DFT results

Calculations on B on Ga's site next to Ca on Ga's site in wurtzite GaN (P63mc) (charge 0, spin 1/2, about Cs symmetry, nucleus: Ca with 4 N at 2.22 to 2.29 Å, part of the defect, 3.14 Å from the atom with the most spin) with PBEsol on HSE06 geometries (remark: the isotropic part lacks core polarization) yield an isotropic ⁴³Ca hyperfine coupling a of -0.26 MHz and an anisotropic ⁴³Ca hyperfine constant b (A∥ = a + 2b) of -0.31 MHz.